Simulation summary

formula & case & functional & remark & result \\
\hline
α-cristobalite SiO2(101) with 4.9 Si-CH3 per nm² & etch step (*O)3Si(CH3) + HF(g) + NH3(g) → (*O)3SiF + CH4(g) + NH3(g) (HF replacing CH3, with NH3 as the proton's relay), 1.63 nm² cell & HSE06-D3(BJ)//r2SCAN+rVV10 & r2SCAN+rVV10 missed its lab check on barriers & energy barrier from the adsorbed reactants to the transition state 1.71 eV; ΔETS vs. isolated reactants 0.77 eV; ΔE‡_rev (adsorbed products → TS) 2.67 eV \\
amorphous Si₃N₄ with NH₂ and NH surface densities of 4.3 and 4.3 nm⁻² & etch step (*N)2(*NH)Si(NH2) + HF(g) → (*N)(*NH)SiF(NH2) + *NH (HF breaking the Si-N back bond (to *N)), at the Si that starts bonded to N at 1.71, N at 1.71, N at 1.81 and N at 1.85 Å, whose 1.85 Å bond breaks, 1.16 nm² cell & rev-vdW-DF2//r2SCAN+rVV10 & r2SCAN+rVV10 missed its lab check on barriers; a higher saddle may lie on the way; its edge-sharing tetrahedra may be unusually reactive; one patch of a glass that a learned potential made; one site of one small amorphous model; the surface is metastable, as it has a lower form & energy barrier from the adsorbed reactants to the transition state 1.35 eV; ΔETS vs. isolated reactants 0.46 eV; activation energy of the reverse reaction 2.38 eV; overall forward barrier (maximum energy rise between any two states in reaction order) 1.35 eV \\